Formula; System; Theory; Remark; Quadrupole coupling C_Q of ¹¹⁵In [MHz]; Field-gradient asymmetry η
amorphous InGaZnO4 generated with a cooling rate of 270 K/ps; "In atom (bonded to 5 O; to 6 O without the defect; 2.70 Å from the defect) at interstitial H (charge +1; as a hydroxyl; nearest metals Zn at 2.4 Å, Zn at 2.5 Å, Zn at 2.6 Å, Ga at 2.6 Å and In at 2.6 Å)"; r²SCAN; "such values missed their lab check, which had only other elements; a learned potential made the glass"; -209; 0.77